| compound | symmetry | case | method | remark | result |
|---|---|---|---|---|---|
| Mn2CoNiSb2 | R3m | +1.6% biaxial strain in the (11-20) plane | PW91 | - | total magnetic moment per atom 1.18 Bohr magnetons per atom |
| InY3Al2N6 | P3m1 | - | HSE06@PBE | - | theoretical bandgap energy 2.08 eV |
| GeHgO₃ | C2/m, No. 12 | - | SevenNet-0 (machine-learned potential) | doubtful: it relaxed to a cell whose proportions differ from the given one's by over 8%; without LO-TO splitting | highest Γ-point phonon frequency 707 cm⁻¹ |
| L10 NiPt | P4/mmm | - | DFT (PBEsol) | without LO-TO splitting | highest Γ-point phonon frequency 248 cm⁻¹ |